DFT results

At the DFT (PBEsol) level, α-In2Se3-type AlGaSe3 QL, atomic order Se-Al-Se-Ga-Se (bottom first) (ref. polar phase with the 4-coordinated metal on the bottom, AbCaB stacking with both metals 6-coordinated and the central anion centred, fully relaxed lattice) (remark: not checked against measurements) shows a ΔE_tot w.r.t. the polar polymorph of -8.62 meV per 5-atom cell.
At the r2SCAN+rVV10 level, single-layer α-In2Se3-structured Ga2SeTe2 with atomic planes Se/Ga/Te/Ga/Te from the bottom up (the polar form is the one with its fourfold metal below, lowest form kept from a search in a 1×2 cell, on the polar form's lattice, space group P1) (remark: not checked against measurements; rough, as the gap is nearly or fully closed; the gap closes away from the polar form, so it's sensitive to the k-mesh; the polar form is unstable; only roughly relaxed, and may have returned to the polar or another known form) shows a ΔE_tot w.r.t. the polar polymorph of -188.00 meV per 5-atom cell.